At the r2SCAN with semicore states level, a Zn atom (bonded to 4 O at 1.94 to 2.00 Å) in a-In-Zn-O (cation ratio In:Zn = 1:1) (sample 6, generated by quenching, no defect introduced) (remark: such values missed their lab check; a learned potential made the glass) shows a quadrupole coupling C_Q of ⁶⁷Zn of 29.1 MHz.

At the LAK on r2SCAN geometries level, a Zn atom (bonded to 4 O; 3.00 Å from the defect) at an O vacancy holding one H (charge -1; as H on metal; the missing O was bonded to 1 In, 1 Ga and 2 Zn; nearest metals Ga at 1.7 Å, Zn at 1.9 Å, In at 2.1 Å, Zn at 2.2 Å and Zn at 3.4 Å) in a-InGaZnO4 obtained at a quenching rate of 270 K ps⁻¹ (remark: such values missed their lab check; a learned potential made the glass; metals trap two of the electrons, and in HSE06 such forms are almost never as stable as charge +1) shows a quadrupole coupling C_Q of ⁶⁷Zn of 25.4 MHz.

At the HSE06 on r2SCAN geometries level, a Zn atom (bonded to 4 O; 3.37 Å from the defect) at an O vacancy holding one H (charge -1; as H on metal; the missing O was bonded to 3 In and 1 Zn; nearest metals In at 2.2 Å, In at 2.2 Å, Zn at 2.3 Å, In at 2.3 Å and In at 3.1 Å) in a-In-Zn-O (cation ratio In:Zn = 1:2) (remark: such values missed their lab check; a learned potential made the glass; it may ionize in a larger cell; metals trap two of the electrons, and in HSE06 such forms are almost never as stable as charge +1) shows a quadrupole coupling C_Q of ⁶⁷Zn of 25.9 MHz.

At the HSE06 on r2SCAN geometries level, a Zn atom (bonded to 3 O; to 4 O without the defect; 2.58 Å from the defect) at an O vacancy (charge 0; the missing O was bonded to 2 Ga and 1 Zn; nearest metals Ga at 1.5 Å, Ga at 1.7 Å, Zn at 2.6 Å, Zn at 3.2 Å and Ga at 3.6 Å) in amorphous Ga-Zn oxide (Ga:Zn = 2:1) (remark: such values missed their lab check; a learned potential made the glass) shows a quadrupole coupling C_Q of ⁶⁷Zn of 55.7 MHz.

According to LAK on r2SCAN geometries, a Zn atom (bonded to 4 O at 1.92 to 2.07 Å) (the lower in coupling of 2 such) in a-Ga-Zn-O (cation ratio Ga:Zn = 1:5) (sample 5, generated by quenching, no defect introduced) (remark: such values missed their lab check; a learned potential made the glass) has a quadrupole coupling C_Q of ⁶⁷Zn of 17.3 MHz.

At the LAK on r2SCAN geometries level, a Zn atom (bonded to 4 O; 3.68 Å from the defect) at two interstitial H from a split H2 (charge 0; as one H on metal and a hydroxyl; the metals nearest to either H are Zn at 1.8 Å, In at 2.0 Å, Zn at 2.5 Å, In at 2.6 Å and In at 2.6 Å) in amorphous In-Zn oxide (In:Zn = 2:1) (remark: such values missed their lab check; a learned potential made the glass) shows a quadrupole coupling C_Q of ⁶⁷Zn of 31.2 MHz.

According to r2SCAN with semicore states, a Zn atom (bonded to 4 O at 1.93 to 1.98 Å) in amorphous multicomponent oxide with In, Ga and Zn cations in a mole ratio of 1:1:4 (sample 5, generated by quenching, no defect introduced) (remark: such values missed their lab check; a learned potential made the glass) has a quadrupole coupling C_Q of ⁶⁷Zn of -18.1 MHz.

At the LAK on r2SCAN geometries level, a Zn atom (bonded to 4 O; 3.61 Å from the defect) at interstitial H (charge -1; as a hydroxyl; nearest metals Zn at 2.6 Å, Zn at 2.6 Å, In at 2.6 Å, In at 2.8 Å and In at 2.8 Å) in amorphous multicomponent oxide with In, Ga and Zn cations in a mole ratio of 2:1:3 (remark: such values missed their lab check; a learned potential made the glass; it may ionize in a larger cell; metals trap two of the electrons, and in HSE06 such forms are almost never as stable as charge +1; includes a lasting rearrangement of the glass) shows a quadrupole coupling C_Q of ⁶⁷Zn of 24.9 MHz.

According to HSE06 on r2SCAN geometries, a Zn atom (bonded to 5 O; 3.26 Å from the defect) at an O vacancy with one H 2.1 Å away (charge -1; as H on metal; the missing O was bonded to 1 In, 1 Ga and 1 Zn; the metals nearest to the vacant site are Zn at 1.5 Å, Ga at 1.6 Å, In at 2.4 Å, Ga at 3.1 Å and Zn at 3.3 Å) in amorphous multicomponent oxide with In, Ga and Zn cations in a mole ratio of 1:3:2 (remark: such values missed their lab check; a learned potential made the glass; the structure isn't a minimum in HSE06; metals trap two of the electrons, and in HSE06 such forms are almost never as stable as charge +1) has a quadrupole coupling C_Q of ⁶⁷Zn of 18.5 MHz.

According to HSE06 on r2SCAN geometries, a Zn atom (bonded to 5 O; 2.40 Å from the defect) at an O vacancy (charge +2; the missing O was bonded to 2 In and 2 Zn; nearest metals Zn at 2.1 Å, In at 2.2 Å, In at 2.3 Å, Zn at 2.4 Å and Zn at 3.2 Å) in amorphous multicomponent oxide with In, Ga and Zn cations in a mole ratio of 5:1:6 (remark: such values missed their lab check; a learned potential made the glass; the sign means little, as η is near 1) has a quadrupole coupling C_Q of ⁶⁷Zn of -19.4 MHz.

At the LAK on r2SCAN geometries level, a Zn atom (bonded to 4 O; 3.66 Å from the defect) at an O vacancy (charge +2; the missing O was bonded to 2 Ga and 1 Zn; nearest metals Zn at 1.6 Å, Ga at 2.2 Å, Ga at 2.6 Å, Zn at 3.2 Å and Ga at 3.3 Å) in a-Ga-Zn-O (cation ratio Ga:Zn = 1:1) (remark: such values missed their lab check; a learned potential made the glass; includes a lasting rearrangement of the glass) shows a quadrupole coupling C_Q of ⁶⁷Zn of 40.9 MHz.

According to r2SCAN, a Zn atom (bonded to 4 O; 3.00 Å from the defect) at interstitial H (charge -1; as H on metal; nearest metals Zn at 1.6 Å, Zn at 1.7 Å, In at 3.0 Å, Zn at 3.0 Å and In at 3.1 Å) in a-In-Zn-O (cation ratio In:Zn = 1:3) (remark: such values missed their lab check; a learned potential made the glass; the structure isn't a minimum in HSE06; usually not the lowest form at this charge) has a quadrupole coupling C_Q of ⁶⁷Zn of 20.1 MHz and a field-gradient asymmetry η of 0.86.